InB2N2P (space group P3m1, No. 156) was studied in DFT-PBEsol, where its hole effective mass (harmonic mean over directions) equals 0.318 m_0.

TaVN2 (space group P-6m2) was studied in DFT-PBEsol (remark: without LO-TO splitting), where its highest phonon wavenumber at q = 0 (without LO–TO splitting) equals 652 1/cm.